{"compound": "Sr4CdS5", "space_group": "I4/m", "method": "PET-MAD-S 1.6 (machine-learned potential)", "E_f [eV atom⁻¹]": -2.12}
{"compound": "LuLiSSe", "space_group": "C2/m", "method": "r2SCAN meta-GGA", "E_f [eV atom⁻¹]": -1.98}
{"compound": "C4H3BrN2", "space_group": "P21/c", "method": "MS-B86bl", "calculated direct band gap [eV]": 3.733}
{"compound": "Hf2GeSiO8", "space_group": "I-4", "method": "r2SCAN meta-GGA", "calculated band gap [eV]": 5.20}